Simulation summary

At the ωB97M-V//ωB97X-D3(BJ) level, the gas-phase protolysis HfF4 + HCl → HfClF3 + HF (remark: this method missed its lab check on transition metals' reaction enthalpies) shows a Δ<sub>r</sub>H(298 K) of 23.5 kJ mol⁻¹, a Gibbs free energy of reaction at 100 °C and 1 bar of 20.1 kJ mol⁻¹, a Gibbs free energy of reaction at 200 °C and 1 bar of 19.2 kJ mol⁻¹, a Gibbs free energy of reaction at 300 °C and 1 bar of 18.4 kJ mol⁻¹ and a Gibbs free energy of reaction at 400 °C and 1 bar of 17.6 kJ mol⁻¹. According to HSE06 ΔSCF on r2SCAN+rVV10 geometries, an N atom (in C6H16N, which has no bond to the surface; bonded to H and 3 C; donating an H bond to O) of reacted NEt3 (turned into C6H16N (with H from the slab, with no bond to the surface)) on non-crystalline SiO<sub>2</sub> carrying 4.1 OH per nm² of surface (at a coverage of 0.69/nm²) (remark: not checked against measurements; one small patch, and a learned potential made the glass; the surface is metastable, as it has a lower form; other products may be lower) has a core-level N 1s binding-energy shift (relative to N bonded to 3 C in gaseous NEt3) of 2.83 eV. At the r2SCAN+rVV10 level, a free-standing (100) slab of cubic (Fm-3m) ZrO<sub>2</sub> with 8 cation layers (no adsorbates, symmetry imposed) (remark: this method missed its lab check; keeps its phase only while its symmetry is held) shows a surface relaxation of the metal-layer spacing d_1,2 compared with the bulk crystal (first layer outermost, mean of both surfaces) of -2.7 %, a surface relaxation of the metal-layer spacing d_2,3 compared with the bulk crystal (first layer outermost, mean of both surfaces) of 0.8 %, a surface relaxation of the metal-layer spacing d_3,4 compared with the bulk crystal (first layer outermost, mean of both surfaces) of -0.1 % and a surface relaxation of the metal-layer spacing d_4,5 compared with the bulk crystal (first layer outermost, mean of both surfaces) of 0.1 %. At the r²SCAN level, H interstitial in amorphous In-Ga-Zn-O (In:Ga:Zn = 3:2:1) (mean for oxygen sites bound to 3 Ga) (remark: a learned potential made the glass; not checked against measurements) shows an energy relative to the average O site, charge +1 of 0.27 eV. At the r2SCAN with a full core hole level, an O atom (neighbours Ga at 1.85 Å (which has 4 O), In at 2.15 Å (6 O), In at 2.18 Å (6 O); 3.21 Å from the defect) at an O vacancy (charge 0; the missing O was bonded to 2 In and 1 Ga; nearest metals Ga at 1.6 Å, In at 1.9 Å, In at 2.6 Å, In at 3.5 Å and In at 3.7 Å) in amorphous phase of In-Ga-Zn-O with 3:1:1 cation stoichiometry (broadening width 1 eV, energies corrected to reproduce the experimental peak in ZnO) (remark: such values missed their lab check; a learned potential made the glass; it may ionize in a larger cell) shows an O K-edge absorption threshold (taken at a cross-section of 0.25 Mb) of 531.93 eV, a center of gravity of the O K-edge absorption from 528 to 548 eV of 538.33 eV, an energy of the 1st of 3 peaks in the oxygen K-edge X-ray absorption spectrum of 533.6 eV, an energy of the 2nd of 3 maxima in the oxygen K-edge X-ray absorption spectrum of 536.3 eV and an energy of the 3rd of 3 peaks in the O K-edge XAS spectrum of 538.2 eV. At the ωB97M-V//ωB97X-D3(BJ) level, gaseous Zr(NH2)(NMe2)2 (name: amidobis(dimethylamido)zirconium) (remark: not checked against measurements) shows an ionization energy without geometry relaxation of 5.40 eV, an adiabatic ionisation potential (AIP) of 5.34 eV, an adiabatic electron affinity (AEA) of 0.08 eV and a first VDE of the corresponding monoanion of 0.20 eV. At the optB88-vdW//rev-vdW-DF2 level, the reaction Ir(MeCp)(chd)* → Ir(cyclo[CH2CHCHCHCHCH])(MeCp)* + H* on Ir(111) precovered with 1.2 (MeCp) per nm² (1.61 nm² cell, chd: 1,3-cyclohexadiene) (remark: the same calculation in rev-vdW-DF2 missed its lab check on clean surfaces' barriers; it binds differently on the clean surface) shows a TS energy shift, covered minus clean surface, gas-referenced of 0.29 eV. At the HISS level, an O vacancy decorated with 2 H near the interface of amorphous SiO<sub>2</sub> on amorphous InGaZnO<sub>4</sub> (model no. 2) (depth in a-SiO<sub>2</sub> = 1.8 Å, relative to interface 2) (remark: one site in one model; one charge is only metastable; the same calculation in HSE06 missed its lab check) shows a +2/+1 CTL referenced to the VBM of amorphous InGaZnO<sub>4</sub> of 4.98 eV. According to r²SCAN, a Ga atom (bonded to 4 O; 3.38 Å from the defect) at an O vacancy holding one H (charge +1; as H on metal; the missing O was bonded to 1 Ga and 3 Zn; nearest metals Ga at 1.8 Å, Zn at 2.1 Å, Zn at 2.3 Å, Zn at 2.8 Å and Zn at 2.9 Å) in a-InGaZnO<sub>4</sub> (cooling rate 270 K/ps) (remark: not checked against measurements; a learned potential made the glass; without the cell's charged background, about 0.2 eV higher per unit of positive charge; with the core hole its sign may differ) has a Ga 1s binding energy shift in the initial-state approximation, relative to the Ga mean in the pristine film of 0.33 eV and a Ga 1s binding energy shift in the initial-state approximation, relative to the same atom without the defect of 0.26 eV. At the optB88-vdW on rev-vdW-DF2 geometries level, an ordered monolayer of the carboxylic acid C11H5F17O2 (R-COOH → RCOO* + ½ H2, R = 1H,1H,2H,2H-perfluorodecyl) on pristine (0001) facet of Ru (remark: not checked against measurements; a small difference, which magnifies errors) shows a ΔE<sub>rxn</sub> per additional molecule for a coverage change from 2.27 to 2.65 nm⁻² (exothermic if negative) of -3.7 eV and a ΔE<sub>rxn</sub> per additional molecule for a coverage change from 2.65 to 3.17 nm⁻² (exothermic if negative) of -2.6 eV. At the r²SCAN level, polar orthorhombic (Pca21) Hf0.5Zr0.5O2 ((001) film at -2% biaxial strain, one quasi-random Hf16Zr16O64 cell, uniform polarization reversal with the polar and spacer layers swapping roles) (remark: the same calculation in r2SCAN+rVV10 missed its lab check; real films switch at far lower fields) shows an E<sub>c</sub>,int from the path's maximum slope, forward direction of 15.8 MV/cm and a backward-switching intrinsic E<sub>c</sub>, from the steepest gradient of the energy–polarization path of 15.8 MV/cm. At the r2SCAN+rVV10 on rescaled rev-vdW-DF2 geometries level, the Mo_W defect 5.1 Å beneath the Si-terminated surface of tetragonal WSi<sub>2</sub>(112) (remark: the same calculation in rev-vdW-DF2 missed its lab check on pure metals) shows an E<sub>sub</sub> (Mo replacing W, solid Mo and W as references) of -0.52 eV. According to HSE06, an Ag substitutional on Ga (AgGa) in wurtzite gallium nitride [P6<sub>3</sub>mc, hexagonal] (minimum-energy configuration at every charge state) (remark: it may have changed its form; not checked against measurements) has a formation energy at -2% (001) biaxial strain relative to the unstrained crystal, q = 0 of 109 meV. At the LDA level, a superlattice of alternating (110) layers of perovskite SrTiO<sub>3</sub> and BaZrO<sub>3</sub> (2 and 2 cation planes in turn, stress-free, space group P2, pseudocubic axes a ≤ b, single domain at 0 K and fixed strain) (remark: the same calculation in r2SCAN+rVV10 missed its lab check; the cell is polar, so this may be a frozen ferroelectric's response; omits the quantum motion that keeps real SrTiO3 non-polar) shows a smallest eigenvalue of the static dielectric tensor of 33.9, a middle eigenvalue of the static dielectric tensor of 56.8 and a largest principal component of the total (electronic + ionic) static dielectric tensor of 118. According to optB88-vdW//rev-vdW-DF2, the reaction Mo(N(CH3)2)4* → Mo(N(CH3)2)3* + N(CH3)2* on Si-terminated hexagonal MoSi2(10-11) (remark: this method puts whole depositions too far uphill) has an energy change of the surface reaction, each species adsorbed on its own of -1.37 eV. According to HSE06 + Boltzmann transport with a constant mean free path, the zirconium copper germanide ZrCuGe [Pnma, orthorhombic] (at the r2SCAN equilibrium geometry, lattice constants ordered b < a < c) (remark: not checked against measurements) has an orbital MR (B ⊥ I, Bλ = 100 T nm, three-axis average) of 1.6 %, an orbital MR (B ⊥ I, Bλ = 1000 T nm, three-axis average) of 45 %, an orbital magnetoresistance with field parallel to current (average of three axes, B times mean free path = 100 T nm) of 1.0 % and an orbital magnetoresistance with field parallel to current (average of three axes, B times mean free path = 1000 T nm) of 28 %. At the HSE06 (partly with r2SCAN force constants) + T-matrix and Boltzmann transport level, a B substitutional on Ga (BGa) in beta-gallium oxide [C2/m, monoclinic] (Ga(tet) site, q = 0, off-center B, N<sub>def</sub> = 1e20 cm⁻³, isotropic average) (remark: the same calculation in r2SCAN missed its lab check; probably a little high, from the phonon mesh) shows a κ<sub>L</sub> reduction at room temperature of 13 % and a defect contribution to the thermal resistivity at room temperature of 9.3 m K/kW. According to r²SCAN, interstitial Co in FeSi-type RuSi [P213] (remark: a lower state may be missing) has a number of unpaired electrons per defect of charge +1 of 2, a number of unpaired electrons per defect of charge -1 of 0.0 and an on-site magnetic moment of Co in the +1 charge state, integrated over the PAW sphere of 1.04 Bohr magnetons. According to r²SCAN, wurtzite AlN co-doped with Ca (16.7% of cation sites) and Hf (16.7% of cation sites) ((0001)-oriented film at +3% biaxial strain, single Al<sub>32</sub>Ca<sub>8</sub>Hf<sub>8</sub>N<sub>48</sub> special quasirandom structure) (remark: not checked against measurements) has a longitudinal bulk acoustic wave velocity along the c axis, open circuit of 6.99 km s⁻¹. According to optB88-vdW//r2SCAN+rVV10, the reaction [C5H7O2]* + Hf(OiPr)4 → OiPr* + [C5H7O2]Hf(OiPr)3 (Hf(OiPr)4 = tetraisopropoxohafnium) at a full inhibitor layer of acetylacetone (enol) (bound by Hacac + NH2* → C5H7O2* + NH3; 3.4 per nm²) on amorphous Si<sub>3</sub>N<sub>4</sub> film surface with NH<sub>2</sub> and NH site densities of 4.3 and 4.3 nm⁻², respectively (1.16 nm² surface unit cell) (remark: not checked against measurements; from a constrained structure, not a true saddle; its edge-sharing tetrahedra may be unusually reactive; one patch of a glass that a learned potential made; the slab has a lower form) has an energy of the transition state with respect to the separated reactants of 4.04 eV. At the DD-r2SCAN level, a Mg substitutional on Al (MgAl) in alpha-alumina (minimum-energy configuration at every charge state) (remark: the supercell may bias an open shell's anisotropy; not checked against measurements) shows a lowest principal elastic dipole moment at charge 0 (positive sign: defect expands the lattice) of 5.8 eV, a P<sub>2</sub> (q = 0), elastic dipole tensor eigenvalue with P<sub>1</sub> ≤ P<sub>2</sub> ≤ P<sub>3</sub> (positive for expansion) of 10.9 eV and a largest principal value of the elastic dipole tensor in charge state 0 (positive for lattice expansion) of 11.5 eV. At the r2SCAN-D4//ωB97X-D3(BJ) level, the gas-phase dissociative ionization e⁻ + InMe(dmp) → InMe + dmp⁺ (rearranged) + 2 e⁻ (dmp: 3-dimethylaminopropyl) (remark: not checked against measurements) shows a thermodynamic threshold (T = 0 K) of 6.63 eV. At the transition-state theory on rev-vdW-DF2//r2SCAN+rVV10 level, the reaction Mo(PhEt)2 → Mo(PhEt)* + PhEt (with further changes of bonds; Mo(PhEt)2 = bis(ethylbenzene)molybdenum) on dimerized Si(100)-(2×1) surface saturated with one H atom per dimer atom (1.18 nm² supercell, gas pressure 10 Pa) (remark: this method missed its lab check on sticking probabilities; a lower path may exist; a structure isn't fully relaxed; an electron probably moves on adsorption; crowded by its periodic images; from a constrained structure, not a true saddle; other bonds change too; with estimated vibrations) shows a log10 of net reaction events per site per second at 150 °C, disregarding competing reactions of -17.5, a log10 of net reaction events per site per second at 250 °C, disregarding competing reactions of -14.5, a log10 of net reaction events per site per second at 350 °C, disregarding competing reactions of -12.4 and a log10 of net reaction events per site per second at 450 °C, disregarding competing reactions of -10.8. At the rev-vdW-DF2 level, acetylacetone (enol) adsorbed on TiN(111), with a full layer of O in the places of the next N (coverage 1.08 per nm², reacted: split into C5H7O2 (on Ti) and H (on O), 1 O-H bond opened) (remark: not checked against measurements; an idealized termination; other products may be lower) shows a reaction energy for chemisorption from the gas, with reaction at the surface (negative = exothermic) of -1.35 eV. At the GGA-PBEsol level, Cu substituting for Co at the Σ5 (310)[001] symmetric tilt grain boundary in fluorite CoSi2 (one solute atom per 0.89 nm²) (remark: not checked against measurements; the fracture surfaces are metastable) shows a free-surface minus interface segregation energy per solute atom (Rice-Wang, negative = embrittling), with the solute at its as-cleaved surface site of -0.51 eV. According to r²SCAN, an In atom (bonded to 6 O; 3.17 Å from the defect) at interstitial H (charge -1; as a hydroxyl; nearest metals In at 2.6 Å, In at 2.7 Å, In at 2.8 Å, In at 2.9 Å and In at 2.9 Å) in amorphous In-Zn mixed oxide with a molar In-to-Zn ratio of 5:1 (remark: such values missed their lab check, which had only other elements; a learned potential made the glass; it may ionize in a larger cell; metals trap two of the electrons, and in HSE06 such forms are almost never as stable as charge +1; includes a lasting rearrangement of the glass) has an indium-115 quadrupolar coupling C_Q of -239 MHz and an asymmetry parameter of the nuclear quadrupole interaction of 0.44. At the r2SCAN-D4/SMD//B3LYP-D4 with no outer waters level, the aqueous conversion of [MoOF4(H2O)]⁻ (distorted octahedral, doublet) to [MoOF4]⁻ (square pyramidal, doublet) (balanced with H2O(l)) (remark: not checked against measurements) shows a standard Gibbs free energy change at 25 °C of 4.8 kJ mol⁻¹. According to HSE06 on r2SCAN geometries, an O atom (bonded to 2 In and 1 Ga; 2.84 Å from the defect) at an O vacancy (charge 0; the missing O was bonded to 2 In and 1 Ga; nearest metals Ga at 1.6 Å, In at 2.0 Å, In at 2.2 Å, Ga at 3.0 Å and In at 3.5 Å) in amorphous In-Ga mixed oxide with a molar In-to-Ga ratio of 3:1 (remark: such values missed their lab check; a learned potential made the glass) has a NQCC C_Q for ¹⁷O of 5.43 MHz. At the PBE0-D3(BJ)//ωB97X-D3(BJ) level, the gas-phase dissociative ionization e⁻ + TaCl2(OMe) → TaCl2⁺ + OCH3 + 2 e⁻ (remark: not checked against measurements) shows a thermodynamic threshold (T = 0 K) of 12.58 eV. At the r2SCAN+rVV10 level, Zn/Si co-substituted AlN in the layered hexagonal phase, kept flat, with cation-site fractions of 8.33% and 8.33%, respectively (epitaxial constraint: wurtzite-phase (0001), biaxial strain -2%, single quasirandom configuration, Al<sub>40</sub>Zn<sub>4</sub>Si<sub>4</sub>N<sub>48</sub>) shows an average Bader charge of Al of 2.52 e, an average Bader charge of Zn of 1.10 e, an average Bader charge of Si of 3.18 e and an average Bader charge of N of -2.46 e. According to a collision-limit estimate on ωB97M-V//PBE0-D3(BJ), the gas-phase reaction HfCl3(O2CH) → HfCl3 + O2CH (remark: not checked against measurements) has a common logarithm of an upper bound on the high-pressure-limit rate constant in s⁻¹ at 200 °C of -40.9, a common logarithm of an upper bound on the high-pressure-limit rate constant in s⁻¹ at 300 °C of -30.5 and a common logarithm of an upper bound on the high-pressure-limit rate constant in s⁻¹ at 400 °C of -23.2. According to transition-state theory on optB88-vdW//r2SCAN+rVV10, MoCl5 adsorbed on a full inhibitor layer of pyrrole (bound by pyrrole → C4H4N* + ½ H2; 4.6 per nm²), less one molecule per cell, on clean (110) surface of molybdenum (1.54 nm² supercell, gas pressure 10 Pa) (remark: not checked against measurements; the inhibitors move aside, over an unknown barrier; with estimated vibrations) has a log10 of the fractional coverage of physisorbed or chemisorbed intact molecules in equilibrium with the gas at 400 °C, not counting reactions of 0.0.